Simulation summary

compound, system, theory, remark, result
heterostructure of SiO2 on 4H-SiC with (1-100) substrate orientation, "interstitial C (charge -1; spin moment 1 μB; 1.1 Å into the amorphous SiO2 from the interface; nearest its centre are C at 0.0 Å, O at 1.2 Å and C at 1.5 Å) in a stack", PBEsol on HSE06 geometries, atoms' shifts narrowly missed their lab check; one small model of the interface; includes a wider rearrangement of the stack; atoms move off their sites, "defect-induced initial-state C 1s binding-energy shift for one atom 3.4 Å from the defect center (highest value among 3 site types at that distance) -0.26 eV; initial-state Si 2p BE with the defect minus that without it, for one atom 3.4 Å from the defect center -0.17 eV"
crystalline silicon (Fd-3m) doped to 1.5×10²¹ cm⁻³ with substitutional titanium (3.12 atomic percent), "non-SOC calculation, ordered array of neutral impurities, host at its undoped r2SCAN lattice constants", HSE06 on r²SCAN geometries, not checked against measurements, impurity scattering potential for electrons (rms matrix element times cell volume) at q = 1.15 Å⁻¹ and 0.13 eV from the conduction band edge 72 eV Å³
H_W in W(100) (site depth 3.1 Å), "H in a side position in the vacancy, including vacancy formation", BEEF-vdW on rescaled rev-vdW-DF2 geometries, the same calculation in rev-vdW-DF2 missed its lab check on pure metals, "E_f(H_W) with μ_H = ½ E(H2, g) and μ_W from bulk W 3.17 eV; ΔE_seg (this site minus the equivalent site at 4.6 Å depth) -0.48 eV"
amorphous In-Ga-Zn-O (In:Ga:Zn = 2:1:1), "In atom (bonded to 7 O; 2.98 Å from the defect) at an O vacancy holding one H (charge -1; as H on metal; the missing O was bonded to 3 In and 1 Zn; nearest metals In at 1.8 Å, In at 2.1 Å, Zn at 2.2 Å, In at 2.3 Å and Ga at 3.2 Å)", r²SCAN, "such values missed their lab check, which had only other elements; a learned potential made the glass; it may ionize in a larger cell; metals trap two of the electrons, and in HSE06 such forms are almost never as stable as charge +1; the sign means little, as η is near 1", indium-115 quadrupolar coupling C_Q -239 MHz; EFG asymmetry parameter η 0.95
monoclinic hafnia, "tin-oxygen pair (Sn_Hf–O_i), charge -1, spin 1/2, about C1 symmetry, nucleus: O with 1 O at 2.04 Å and 3 Hf at 2.08 to 2.20 Å, 2.04 Å from the atom with the most spin", r²SCAN on HSE06 geometries, this charge is never the stable one; in a test radical the isotropic part was over 25% off the all-electron value, a_iso(¹⁷O) -70.0 MHz; A_dip(¹⁷O) (A∥ = A_iso + 2A_dip) -63.2 MHz
unmodified WO3(001) in the monoclinic phase, "ordered monolayer of the thiol C11H25NS (R-SH → RS* + H*, R = 11-aminoundecyl, H* on a surface anion), packing density 1.84 molecules/nm², 1 per supercell", rev-vdW-DF2, "this kind of calculation missed its lab check; protons moved, so the layer isn't quite the equation's product", "height of the monolayer's topmost atom above that of the uncoated surface, excluding hydrogen atoms 5.5 Å"
gaseous CH3, name: methyl radical, binary-encounter-Bethe (BEB) theory on G0W0 levels//ωB97X-D3(BJ), not checked against measurements, Maxwellian electron-impact ionization rate coefficient at T_e = 2 eV 7.9e-17 m³/s; Maxwellian electron-impact ionization rate coefficient at T_e = 3 eV 6.2e-16 m³/s; Maxwellian electron-impact ionization rate coefficient at T_e = 5 eV 4.1e-15 m³/s; Maxwellian electron-impact ionization rate coefficient at T_e = 10 eV 2.2e-14 m³/s
"bare Si(100), with buckled dimers (p(2×2))", "C atom (bonded to H and 2 C; one of 3 alike) of intact adsorbed aniline, coverage 0.85 per nm²", HSE06 ΔSCF on r²SCAN+rVV10 geometries, "not checked against measurements; less sure, as electrons probably drifted into a level that the hole pulls down", "C 1s XPS chemical shift vs. C bonded to H and 2 C in gaseous aniline, mean of 3 such atoms -0.32 eV"
interstitial H near the interface of Hf0.5Zr0.5O2/SiO2 on Si(001), "0.7 Å into the amorphous SiO2 from interface 2, the first interface of SiO2 with Hf0.5Zr0.5O2, bonded to 1 O at charge +1, bonded to 1 Hf + 1 Zr at charge -1", HSE06, one site in one model; its depth differs with its charge; this method missed its lab check; includes rebonding, configuration-coordinate difference ΔQ between the +1 and -1 charge states 12.1 amu^½ Å
"Mg-doped GaAlAs2 (P-4m2, 3.12% of Ga sites substituted, 3.4×10²⁰ cm⁻³)", "ordered alloy supercell, periodic charge-neutral doping, pristine r2SCAN lattice constants, SOC not included", LAK on r²SCAN geometries, not checked against measurements, E_V − E_F (undoped host with the same number of holes in jellium) 0.120 eV
gaseous Co(vtms)(CO)2(NO), name: dicarbonyl(nitrosyl)(vinyltrimethylsilane)cobalt, PBE0-D3(BJ)//ωB97X-D3(BJ), not checked against measurements; the double hybrid and the other functionals disagree, vertical electron affinity (VEA) 0.58 eV
amorphous In-Ga-Zn-O (In:Ga:Zn = 3:2:1), "O atom (bonded to 1 Ga and 2 Zn; 3.32 Å from the defect) at an O vacancy (charge 0; the missing O was bonded to 2 In, 1 Ga and 1 Zn; nearest metals Ga at 1.5 Å, In at 2.1 Å, In at 2.6 Å, Zn at 2.9 Å and Zn at 3.0 Å)", HSE06 on r²SCAN geometries, such values missed their lab check; a learned potential made the glass, ¹⁷O QCC (C_Q) 5.21 MHz